Calculated properties

r2SCAN gives Co segregated at the Σ5 (310)[001] symmetric tilt grain boundary in bcc Nb (0.86 nm² per solute atom) (remark: not checked against measurements; the two sides sheared, so it depends on the coverage) a free-surface segregation energy from a substitutional site in bulk Nb (negative if bound) (solute at its most stable site on either fracture surface) of -0.14 eV.